DFT results

| Crystal | Symmetry | System | Method | WF [eV] |
|---|---|---|---|---|
| SrVN2(110) surface | P21/c | a half layer of V2N4 termination above SrV | r2SCAN | 3.03 |
| LaMnCuGe2(101) surface | I-4m2 | a half layer of La termination above Mn | r2SCAN | 2.93 |
| CuZnCr4Se8(111) surface | F-43m | Zn termination above 4 Se | r2SCAN | 6.21 |
| TiAl3-type VPt3(101) surface | - | Pt termination above Pt and V | r2SCAN | 5.23 |
| C14 MgIr2(10-12) surface | - | Mg termination above 2 Ir, Mg and Ir | r2SCAN | 4.53 |
| CaGaGe(10-10) surface | P63/mmc | a half layer of Ca termination above GaGe | r2SCAN | 3.16 |
| LaNi2In(101) surface | Pmma | Ni termination above In | r2SCAN | 4.19 |
| Mn3FeB4 | Pm | (100) surface, ending in MnB over FeB | r2SCAN | 4.60 |